Calculated properties

Compound & System & Theory & new Br–Al bond length in the product [Å] \\
\hline
fluorinated α-Al$_2$O$_3$(0001) with 15.3 F/nm² & ligand transfer F* + HBr → Br* + HF, which hands Br to a top Al atom (originally bonded to 3 O and 3 F), 1.37 nm² supercell & r²SCAN+rVV10 & 2.34 \\